NaAgClBr in R3m, -1.5% biaxial strain in the (0001) plane
functional: RPBE
strain energy: 1.137 meV atom⁻¹
mean biaxial stress (tension positive): -0.468 GPa

AlAg in C2/m, +0.5% biaxial strain in the (100) plane
functional: PET-MAD-S 1.6 (machine-learned potential)
strain energy: 0.280 meV atom⁻¹
mean biaxial stress (tension positive): 0.543 GPa

SnO in Pmn2<sub>1</sub>, +1% uniaxial strain along [001], other dimensions held
functional: PET-OMat-S+D3(BJ) (machine-learned potential)
strain energy: 0.037 meV atom⁻¹
applied uniaxial stress (σ > 0 for tension): 0.093 GPa

BiSbTe<sub>3</sub> in P3m1, +4.5% uniaxial strain along [11-20], other dimensions held
functional: MACE-MPA-0+D3(BJ) (machine-learned potential)
strain energy: 13.19 meV atom⁻¹
applied uniaxial stress (σ > 0 for tension): 2.765 GPa

InSbSe<sub>2</sub>Te in R3m, -1% biaxial strain in the (0001) plane
functional: MACE-MPA-0+D3(BJ) (machine-learned potential)
strain energy: 1.202 meV atom⁻¹
mean biaxial stress (tension positive): -0.717 GPa

2H-GaS, +1.5% biaxial strain in the (0001) plane
functional: PET-MAD-S 1.6+D3(BJ) (machine-learned potential)
strain energy: 4.379 meV atom⁻¹
mean biaxial stress (tension positive): 2.118 GPa

ZrMoS<sub>4</sub> in P-6m2, -2.4% biaxial strain in the (0001) plane
functional: PBE+D3(BJ)
strain energy: 16.37 meV atom⁻¹
mean biaxial stress (tension positive): -5.885 GPa

Sn<sub>3</sub>Si<sub>4</sub>Ge<sub>7</sub> in R3m, +0.5% biaxial strain in the (0001) plane
functional: PBE
strain energy: 0.439 meV atom⁻¹
mean biaxial stress (tension positive): 0.661 GPa

monoclinic BaBiO<sub>3</sub> in C2/m, +1.5% biaxial strain in the (001) plane, other dimensions held
functional: SevenNet-0 (machine-learned potential)
strain energy: 5.149 meV atom⁻¹
mean biaxial stress (tension positive): 3.058 GPa

ordered In<sub>0.75</sub>Ga<sub>0.25</sub>P in R3m, +2% uniaxial strain along [0001]
functional: PET-OMat-S (machine-learned potential)
strain energy: 3.536 meV atom⁻¹
applied uniaxial stress (σ > 0 for tension): 2.243 GPa

Li<sub>2</sub>AgBi in F-43m, +1% uniaxial strain along [001]
functional: PET-OMat-S (machine-learned potential)
strain energy: 0.018 meV atom⁻¹
applied uniaxial stress (σ > 0 for tension): 0.020 GPa

ordered Ge<sub>0.4</sub>Si<sub>0.6</sub> in R-3m, +4.5% biaxial strain in the (11-20) plane
functional: LAK
strain energy: 51.13 meV atom⁻¹
mean biaxial stress (tension positive): 7.758 GPa

LiFeP in P4/nmm, +4.5% uniaxial strain along [110], other dimensions held
functional: PET-OMAD-S (machine-learned potential)
strain energy: 13.43 meV atom⁻¹
applied uniaxial stress (σ > 0 for tension): 7.316 GPa

ordered PbSe<sub>0.25</sub>Te<sub>0.75</sub> in R-3m, -1.5% uniaxial strain along [11-20]
functional: GFN1-xTB (tight binding)
strain energy: 1.155 meV atom⁻¹
applied uniaxial stress (σ > 0 for tension): -0.830 GPa

BaTiO<sub>2</sub>S in Pmm2, -2.4% biaxial strain in the (010) plane, other dimensions held
functional: MACE-MPA-0+D3(BJ) (machine-learned potential)
strain energy: 13.01 meV atom⁻¹
mean biaxial stress (tension positive): -5.323 GPa

GeSi<sub>2</sub>O<sub>6</sub> in C2, +1.6% uniaxial strain along [001]
functional: PBEsol
strain energy: 0.842 meV atom⁻¹
applied uniaxial stress (σ > 0 for tension): 1.448 GPa

tetragonal PbTiO<sub>3</sub>, +3.6% biaxial strain in the (100) plane
functional: PBEsol
strain energy: 12.91 meV atom⁻¹
mean biaxial stress (tension positive): 4.450 GPa

BaSrZrTiO<sub>6</sub> in F-43m, -1% biaxial strain in the (001) plane
functional: MACE-MPA-0 (machine-learned potential)
strain energy: 2.834 meV atom⁻¹
mean biaxial stress (tension positive): -3.362 GPa

FeSbO<sub>4</sub> in F222, +2.4% biaxial strain in the (100) plane, other dimensions held
functional: CHGNet 0.3.0 (machine-learned potential)
strain energy: 11.17 meV atom⁻¹
mean biaxial stress (tension positive): 5.889 GPa

Cs<sub>2</sub>GeCl<sub>6</sub> in Fm-3m, -0.75% biaxial strain in the (001) plane
functional: PBE
strain energy: 0.223 meV atom⁻¹
mean biaxial stress (tension positive): -0.141 GPa

SrPbTi<sub>2</sub>O<sub>6</sub> in I-42m, -1% biaxial strain in the (001) plane
functional: PET-OMAD-S (machine-learned potential)
strain energy: 2.346 meV atom⁻¹
mean biaxial stress (tension positive): -3.120 GPa

PtPdTeSe<sub>3</sub> in Pc, +3% biaxial strain in the (001) plane, other dimensions held
functional: optB88-vdW
remark: doubtful: it relaxed to a cell whose proportions differ from the given one's by over 8%
strain energy: 12.61 meV atom⁻¹
mean biaxial stress (tension positive): 2.580 GPa

CaPt<sub>5</sub> in P6/mmm, -1% biaxial strain in the (11-20) plane
functional: PET-OMat-S (machine-learned potential)
strain energy: 3.351 meV atom⁻¹
mean biaxial stress (tension positive): -2.881 GPa

YCl<sub>3</sub> in P6<sub>3</sub>/m, -2.4% uniaxial strain along [0001]
functional: r²SCAN
strain energy: 0.717 meV atom⁻¹
applied uniaxial stress (σ > 0 for tension): -0.613 GPa